First-principles data

OH-terminated a-SiO2, 4.1 OH/nm², etch step (*O)SiF3 + H2O(g) → *OH + SiF3(OH)(g) (H2O breaking the last Si-O back bond; once the site has reacted with 1 HF), at a site where one Si atom starts bonded to F at 1.56, F at 1.57, F at 1.57, O at 1.59 Å, 1.45 nm² cell / RPBE//r²SCAN+rVV10 (remark: r2SCAN+rVV10 missed its lab check on barriers; a higher saddle may lie on the way; one patch of a glass that a learned potential made; one site of one small amorphous model; the surface is metastable, as it has a lower form) / forward activation barrier starting from the adsorbed reactant: 1.33 eV / transition-state energy vs. reactants at infinite separation: 0.92 eV / reverse activation energy from the adsorbed products: 1.27 eV
hydrogen-terminated silicon (110) surface with one H atom on each topmost Si, reaction Si-H* + aniline → Si-NHPh* + H2, 1.25 nm² cell / optB88-vdW//r²SCAN+rVV10 (remark: r2SCAN+rVV10 missed its lab check on barriers) / ETS − EIS, with the adsorbed state as initial state (IS): 2.26 eV / ETS − E(separated reactants): 1.64 eV